At the LDA level, AbC CaB-stacked HfSSe on SnS2, with HfSSe ordered Se-Hf-S from the bottom (sites lettered from the bottom, anions in capitals, strained to a common lattice) (remark: not checked against measurements) shows an E − E(AbC AbC) of 85.33 meV per unit cell, an interlayer gap Δz between the interfacial atomic planes of 3.574 Å and an out-of-plane potential difference (top minus bottom, in vacuum) of -62.3 mV. According to LDA, AbC CaB-stacked SnSSe on HfSe2, with SnSSe ordered Se-Sn-S from the bottom (sites lettered from the bottom, anions in capitals, strained to a common lattice) (remark: not checked against measurements) has an E − E(AbC AbC) of 81.72 meV per unit cell, an interlayer gap Δz between the interfacial atomic planes of 3.567 Å and an out-of-plane potential difference (top minus bottom, in vacuum) of -170.1 mV.